Simulation summary

Within r2SCAN meta-GGA, Lu2Mn2O3Se2 (I4/mmm) (on the lattice of Lu2Fe2O3Se2) is found to have an average DOS within approximately ±0.2 eV of the Fermi level of 0.179 states/eV per atom, a spin polarisation near the Fermi level of 54.73 % and a largest on-site spin moment of 4.302 Bohr magnetons.
hexagonal titanium vanadium indium carbide TiVInC (P63mc) was studied in HSE06 hybrid DFT, where its average DOS within approximately ±0.2 eV of the Fermi level equals 0.328 states/eV per atom, its VRH shear modulus G equals 112.5 GPa, its Young's modulus E in the Hill approximation equals 269.4 GPa, its second-order elastic constant C11 equals 312.7 GPa, its second-order elastic constant C12 equals 61.46 GPa and its second-order elastic constant C13 equals 75.16 GPa.